Formula	Symmetry	Functional	Remark	Energy of mixing from GeSn3Si2N8 and GeHf3Si2N8 in the Pm structure [meV/atom]
GeHfSn2Si2N8	#6	DFT-r2SCAN	doubtful: it includes the strain energy of another functional's geometry	-8.001